First-principles data

Calculations on a surface O atom (bonded to 2 Hf, and to Si of the adsorbate; 0.1 Å above the adsorbate-free surface's top heavy atom) beside reacted SiBr4 (split into Br3Si (on Hf and O) and Br (on Hf)) on bare monoclinic HfO2(-111) (coverage 0.76 per nm²) with r²SCAN+rVV10 (remark: other products may be lower) yield a minimum O–Hf bond length of 2.21 Å, a maximum O–Hf bond length of 2.26 Å and a surface–adsorbate O–Si bond length of 1.59 Å.